DFT results

With TASK on r2SCAN geometries, we obtain for Zn<sub>2</sub>SnO<sub>4</sub> (P<sub>4122</sub>):F_O 6.25%, 3.1×10²¹ cm⁻³ (supercell with periodic neutral dopants, first shell 3 Zn and 1 Sn, lattice vectors of the undoped host (r2SCAN), local symmetry 1, scalar-relativistic (no SOC)) (remark: the same calculation in HSE06 missed its lab check; another form is close in energy, and other methods may prefer it; the Fermi level is uncertain) an E<sub>F</sub> − E<sub>V</sub> of 4.350 eV and an upward shift of the absorption onset energy of 1.456 eV.
With HSE06 on r2SCAN geometries, we obtain for BP (F-43m) with Ge on 3.12% of the B sites (1.3×10²¹ cm⁻³) (periodic array of neutral dopants, at the undoped r2SCAN lattice, no spin-orbit coupling) (remark: this method missed its lab check) an E<sub>F</sub> − E<sub>V</sub> of 2.118 eV, an electron conductivity effective mass of 0.401 m₀ and a plasma energy E<sub>p</sub> without background dielectric screening of 2.15 eV.
Calculations on Si-doped GaP (F-43m, 3.9×10²⁰ cm⁻³, 1.56% of Ga sites substituted) (neutral dopants in a periodic supercell, undoped r2SCAN lattice parameters, without SOC) with LAK on r2SCAN geometries (remark: the same calculation in HSE06 missed its lab check; the sampled k-points may miss some valleys) yield an E<sub>F</sub> − E<sub>V</sub> of 2.328 eV, an electron conductivity effective mass of 0.425 m₀ and a plasma energy E<sub>p</sub> without background dielectric screening of 1.12 eV.
With DFT (r2SCAN), we obtain for MgZnO2 (Pmc21) with Ga on 12.5% of the Mg sites (2.6×10²¹ cm⁻³) (ordered alloy, periodic array of neutral dopants, at the undoped r2SCAN lattice, no spin-orbit coupling) (remark: the same calculation in HSE06 missed its lab check) an E<sub>F</sub> − E<sub>V</sub> of 3.990 eV, an upward shift of the absorption onset energy of 1.359 eV, an electron conductivity effective mass of 0.607 m₀ and a plasma energy E<sub>p</sub> without background dielectric screening of 2.45 eV.